Simulation summary

CaSc3Ni8 in R3m, (01-15) surface, no spin / r2SCAN meta-GGA / surface energy: 1.80 J/m²
Na5AsS4Br2 in Amm2, orthorhombic, (010) slab / r2SCAN+rVV10 / surface energy: 0.37 J/m²
SbNS2F6 in C2/m, (010) surface / r2SCAN+rVV10 / surface energy: 0.18 J/m²
Ag3GeTe4 in I-42m, (110) surface / r2SCAN+rVV10 / surface energy: 0.43 J/m²
germanium disulphide (GeS2) in Fd-3m, cubic, (311) slab / r2SCAN meta-GGA / surface energy: 0.23 J/m²
lanthanum zirconium oxide (La2ZrO5) in Pnma, orthorhombic, (110) slab / r2SCAN meta-GGA / surface energy: 0.94 J/m²
Hf3Sn in P63/mmc, (30-31) surface / r2SCAN meta-GGA / surface energy: 1.65 J/m²
La2MgGeO6 in P2_1/c, monoclinic, (11-2) slab / r2SCAN meta-GGA / surface energy: 1.26 J/m²
titanium niobium aluminum carbide (TiNbAlC) in P6_3mc, hexagonal, (10-11) slab / r2SCAN meta-GGA / surface energy: 2.37 J/m²
dirubidium pentasulfide (Rb2S5) in P2_12_12_1, orthorhombic, (010) slab / r2SCAN+rVV10 / surface energy: 0.29 J/m²
silver copper indium selenide (AgCuIn2Se4) in I-4, tetragonal, (102) slab / r2SCAN+rVV10 / surface energy: 0.54 J/m²
calcium silver silicide (CaAg2Si2) in I4/mmm, tetragonal, (213) slab / r2SCAN meta-GGA / surface energy: 1.05 J/m²